First-principles data

We ran r2SCAN+rVV10 on Al₂Mg₃Se₆ [R3, rhombohedral] (temperature: 600 K) and found that its a-axis κ_ph within one 100 nm crystallite is 1.5 W/mK, its lattice contribution to the thermal conductivity along b within one grain of size 100 nm is 1.5 W/mK and its κ_L along c in a single 100 nm grain is 1.5 W/mK.
When AlBiBa₂S₅ [Cmc2₁, orthorhombic] is calculated with r2SCAN+rVV10, the theoretical electronic band gap E_g in the nonpolar reference state is 1.17 eV.